First-principles data

Task: estimate the HSE12s result for a sheet of SnS2 [R-3m] (1 layer).
Answer: electron affinity 4.96 eV
Experimentally, SnS2 (P-3m1) has an electron affinity of 4.24 eV.

Task: estimate the rMS-RPBEl result for the (101) surface plane of Hg2SiS4 [I-42m, #121] (15.1 Å film).
Answer: electron affinity 4.44 eV

Q: What does r²SCAN give for the (100) surface plane of PbCa4Te5 [I4/mmm, #139] (9.0 Å film)?
A: The electron affinity is 3.15 eV.

Q: What does HISS give for neutral Se_Br in a sheet of PtSe2Br2 (20-atom cell) (remark: doubtful)?
A: The electron affinity is 5.52 eV.

Q: What does HSE06 give for the (110) surface of B2NP [Pmc21] (12.5 Å film)?
A: The electron affinity is 3.82 eV.

Q: What does r²SCAN give for a 2D sheet of H2P2ZrO6 [P-3, #147] (2 layers)?
A: The electron affinity is 1.83 eV.

Task: estimate the HISS result for the (110) surface plane of magnesium acetylide [P4_2/mnm, #136] (11.1 Å film).
Answer: electron affinity 3.32 eV

Task: estimate the HSEsol+SOC result for the (100) surface of Ga2BAs2Sb [Imm2] (7.8 Å film).
Answer: electron affinity 4.31 eV

Q: What does PBEsol give for the (11-20) surface plane of Bi2BaO6 [P-31m, #162] (5.6 Å film)?
A: The electron affinity is 5.97 eV.

Task: estimate the HSE06 result for the (010) surface plane of UNa2S3 [C2/m, #12] (5.9 Å film).
Answer: electron affinity 2.92 eV

Q: What does HSE12s give for the (11-20) surface plane of lead hafnate [R-3, #148] (5.6 Å film)?
A: The electron affinity is 2.14 eV.

Task: estimate the HSE06 result for the (100) surface plane of SrTeF6 [C2/m, #12] (4.5 Å film).
Answer: electron affinity 2.43 eV

Task: estimate the r²SCAN result for S substituting for Se (3-fold site) in a sheet of Bi2Sb2Se3Te3 (1 in 6) (remark: doubtful).
Answer: electron affinity 4.95 eV

Task: estimate the LAK result for the (110) surface of PbSn2S2Se [Cmc21] (17.0 Å film) (remark: doubtful: the cells may differ in a second way, such as a distortion that only some of them made, so their differences needn't come from the stated change).
Answer: electron affinity 3.20 eV

Task: estimate the r2SCAN+D3(BJ) result for the (010) surface plane of TaGaBaO5 [C2/c, #15] (9.4 Å film).
Answer: electron affinity 3.68 eV

Q: What does PBEsol give for the (100) surface plane of MgRb2ClBr3 [Immm, #71] (10.0 Å film)?
A: The electron affinity is 2.09 eV.

Q: What does HSE06 give for the (11-20) surface plane of Al4InP3Sb2 [R3m, #160] (6.2 Å film)?
A: The electron affinity is 4.75 eV.

Q: What does HISS give for the (100) surface plane of LaBaNO [Pca2_1, #29] (3.7 Å film)?
A: The electron affinity is 1.01 eV.

Task: estimate the r²SCAN result for the (100) surface of Al4PAs2Sb [I-42m] (5.7 Å film).
Answer: electron affinity 4.78 eV

Task: estimate the WC result for the (100) surface plane of In3PAs2 [Imm2, #44] (8.5 Å film).
Answer: electron affinity 3.91 eV

Q: What does r²SCAN give for the (001) surface plane of SnInSe3 [P-1, #2] (7.2 Å film)?
A: The electron affinity is 3.59 eV.

Task: estimate the MGGAC result for the (0001) surface plane of lanthana [R-3c, #167] (5.1 Å film).
Answer: electron affinity 0.49 eV
In the lab, La2O3 (P-3m1) shows an electron affinity of 1.9 eV.

Q: What does LDA give for a 2D sheet of MoWS4 [Pc, #7] (2 layers)?
A: The electron affinity is 4.26 eV.

Q: What does LDA give for a neutral Pt vacancy in a sheet of SnPt2O6 (27-atom cell) (remark: doubtful)?
A: The electron affinity is 7.78 eV.